Calculated properties

Within r²SCAN, Mo₂Rh₆Pt (Fmmm, no. 69) is found to have a resistivity × MFP, worst axis of 12.4 ×10⁻¹⁶ Ω m².

Within r2SCAN+U, SrMn₃O₆ (Cc, no. 9) is found to have a shear modulus μ of 49.3 GPa, a Young's modulus E of 128 GPa, a Poisson's ratio of 0.30, a ρ of 4.74 g/cc, a B of 95.8 GPa and a Ranganathan–Ostoja-Starzewski anisotropy index of 1.3.